Calculated properties

[r2SCAN on r2SCAN+rVV10 geometries] clean W(110) surface, O atom (in C2H4O; bonded to H and C, and to W of the surface) of reacted acetic acid (split into C2H4O (on W) and O (on W)), coverage 0.88 per nm² (remark: other products may be lower): ground-state QTAIM charge of O = -1.18 e, Bader charge of O with the core hole (hole charge included) = -0.83 e, increase in the adsorbate's Bader electron population with the core hole (an overestimate of the charge transfer) = 0.69
[r2SCAN on r2SCAN+rVV10 geometries] (101) surface of α-cristobalite SiO2 with a single-silanol density of 4.9 nm⁻², surface O atom (bonded to H and Si, and to Hf of the adsorbate; level with the adsorbate-free surface's top heavy atom) beside the adsorbed product of the step Hf-O-H* + Ti(OMe)4 → Hf-O-Ti(OMe)3* + MeOH (earlier: HfCl4 binds at O-H and loses Cl as HCl, then H2O replaces the grafted group's Cl with OH, releasing HCl (three times)), coverage 0.61 per nm² (remark: the product may have lower forms): ground-state QTAIM charge of O = -1.46 e, Bader charge of O with the core hole (hole charge included) = -0.88 e
[r2SCAN on r2SCAN+rVV10 geometries] amorphous Al2O3 with 7.2 OH groups/nm², O atom (bonded to H and C; accepting an H bond from O, donating an H bond to O) of intact adsorbed acetylacetone (enol), coverage 0.90 per nm² (remark: one small patch, and a learned potential made the glass; the surface is metastable, as it has a lower form): ground-state QTAIM charge of O = -1.23 e, Bader charge of O with the core hole (hole charge included) = -0.74 e, increase in the adsorbate's Bader electron population with the core hole (an overestimate of the charge transfer) = 0.11
[r²SCAN] monoclinic HfO2 (P21/c), Sn-vacancy pair (Sn_Hf–Vac_O), charge +2, on the O site with 3 Hf at 2.04 to 2.14 Å: average Bader charge of 2 O atoms 3.5 Å from the defect center = -1.31 e, q_Bader(O) for one atom 3.7 Å from the defect center = -1.35 e, q_Bader(O) for one atom 5.1 Å from the defect center = -1.32 e
[r²SCAN] bixbyite In2O3 (Ia-3), Ag on In's site, charge +2, on the In site with 6 O at 2.18 Å: average Bader charge of 6 O atoms 2.0 Å from the defect center = -1.06 e, average Bader charge of 6 In atoms 3.4 Å from the defect center = 1.93 e, average Bader charge of 3 In atoms 3.9 Å from the defect center = 1.93 e, average Bader charge of 2 O atoms 4.5 Å from the defect center = -1.26 e
[r2SCAN on r2SCAN+rVV10 geometries] clean amorphous InGaZnO4 surface, surface O atom (bonded to Ga and In, and to In of the adsorbate; 0.8 Å below the adsorbate-free surface's top heavy atom) beside reacted (3-dimethylaminopropyl)dimethylindium (split into C6H15InN (on O) and CH3 (on In)), coverage 0.86 per nm² (remark: one small patch, and a learned potential made the glass; other products may be lower): ground-state QTAIM charge of O = -1.29 e, Bader charge of O with the core hole (hole charge included) = -0.79 e
[r²SCAN] beta-Ga2O3, vacancy-H pair (Vac_Ga–H_i), charge -2, on the Ga site with 4 O at 1.84 to 1.87 Å, the Ga site with 4 O at 1.84 to 1.87 Å and the Ga site with 4 O at 1.84 to 1.87 Å: q_Bader(O) for one atom 3.2 Å from the defect center = -1.29 e, average Bader charge of 2 O atoms 3.8 Å from the defect center = -1.30 e, q_Bader(O) for one atom 4.3 Å from the defect center = -1.31 e, q_Bader(O) for one atom 5.5 Å from the defect center = -1.27 e, q_Bader(Ga) for one atom 5.6 Å from the defect center = 1.99 e
[r²SCAN] wurtzite ZnO, Ga-vacancy pair (Ga_Zn–Vac_Zn), charge -1, atom: O with 1 Ga at 1.81 Å and 2 Zn at 1.92 to 1.93 Å, 1.8 Å from the defect: O Bader charge q (ground state) = -1.26 e, change in O Bader charge relative to the perfect crystal = 0.01 e
[r2SCAN on r2SCAN+rVV10 geometries] Ru(0001) slab with H adatoms in threefold fcc sites at full monolayer coverage, O atom (bonded to 3 Ru of the surface) of adsorbed atomic O, coverage 0.99 per nm² (remark: at best metastable, as a reacted form is lower; a bond of the surface opens): ground-state QTAIM charge of O = -0.80 e, Bader charge of O with the core hole (hole charge included) = -0.63 e, increase in the adsorbate's Bader electron population with the core hole (an overestimate of the charge transfer) = 0.83
[r²SCAN] monoclinic ZrO2 (P21/c), As atom occupying an O lattice site, charge +1, on the O site with 3 Zr at 2.05 to 2.16 Å: q_Bader(O) for one atom 2.2 Å from the defect center = -1.27 e, average Bader charge of 2 Zr atoms 2.4 Å from the defect center = 2.49 e, q_Bader(Zr) for one atom 2.5 Å from the defect center = 2.58 e, O QTAIM charge (single atom, 2.7 Å from the defect centre, lower-valued of 2 site types there) = -1.37 e, mean net Bader charge of 2 oxygen atoms located 2.7 Å from the center of the defect (algebraically higher of 2 site types there) = -1.30 e, q_Bader(O) for one atom 2.8 Å from the defect center = -1.32 e